Calculated properties

## cubic rubidium potassium copper hydride (RbKCu2H4) [F-43m]
DFT (LDA) results
remark: doubtful: the cell and its end members may not have kept one structure
mixing energy relative to KCuH2 and RbCuH2 in the I-42d structure: 7.163 meV atom⁻¹